[r2SCAN on HSE06 geometries] AlN, Ge_Al–V_N complex, charge -3, spin 1/2, about Cs symmetry, nucleus: N with 4 Al at 1.80 to 2.14 Å, 3.0 Å from the atom with the most spin (remark: in a test radical the isotropic part was over 25% off the all-electron value): isotropic ¹⁴N hyperfine coupling a = 5.18 MHz, axial ¹⁴N hyperfine coupling b (A∥ = a + 2b) = 1.13 MHz